DFT results

r2SCAN molecular dynamics run on O-substituted monolayer MoS2 (2.9 O per nm² on S sites), recoil ejection of Mo from the surface, kick along the outward normal to Mo, 4 Mo-S and 2 Mo-O bonds to the surface, 1.66 Å below the highest atom, 1.40 nm² cell at 0 K (remark: not checked against measurements) finished: outward kinetic energy left to the Mo once it has escaped (estimated after a recoil of 19.8 eV) = 0.36 eV, outward kinetic energy left to the Mo once it has escaped (estimated after a recoil of 20.77 eV) = 1.82 eV, outward kinetic energy left to the Mo once it has escaped (estimated after a recoil of 21.79 eV) = 3.08 eV, outward kinetic energy left to the Mo once it has escaped (estimated after a recoil of 24.75 eV) = 5.07 eV
r2SCAN molecular dynamics run on O/Mo(110) (2×1), θ = 0.5 ML, threefold-hollow adsorption, recoil ejection of Mo from the surface, θ = 0° kick along the outward normal to Mo, anchored by 10 Mo-Mo and 2 Mo-O bonds, 1.12 Å below the highest atom, 1.12 nm² cell, 0 K (remark: not checked against measurements) finished: outward kinetic energy left to the Mo once it has escaped (estimated after a recoil of 11.75 eV) = 0.62 eV, outward kinetic energy left to the Mo once it has escaped (estimated after a recoil of 12.17 eV) = 1.37 eV, outward kinetic energy left to the Mo once it has escaped (estimated after a recoil of 13.04 eV) = 2.45 eV